First-principles data

Task: estimate the HISS result for vacant O site near the junction of GeO2 with the (001) surface of Ge (2.1 Å into the amorphous GeO2 from interface 1, total charge 0, reaction: Ge-Ge + HF → Ge-F + H-Ge) (remark: one path at one site in one model; the reactants have a lower arrangement; not checked against measurements).
Answer: forward barrier height 2.35 eV and reaction energy (negative = exothermic) 0.58 eV